Crystal; System; Method; Remark; Quadrupole coupling constant C_Q of ¹¹⁵In [MHz]; η (EFG)
In-Ga-O in the amorphous phase (In:Ga at. ratio 2:1); "In atom (bonded to 6 O; 3.91 Å from the defect) at an O vacancy holding two H (charge 0; as two H on metals; the missing O was bonded to 2 In and 1 Ga; nearest metals Ga at 1.9 Å, In at 2.0 Å, In at 2.1 Å, In at 3.4 Å and In at 3.8 Å)"; r2SCAN; "such values missed their lab check, which had only other elements; a learned potential made the glass; the structure isn't a minimum in HSE06; includes a lasting rearrangement of the glass"; 203; 0.75
In-Zn-O in the amorphous phase (In:Zn at. ratio 2:1); In atom (bonded to 6 O at 2.12 to 2.30 Å), defect-free, quenched sample 3; r2SCAN; "such values missed their lab check, which had only other elements; a learned potential made the glass; the sign means little, as η is near 1"; 157; 0.93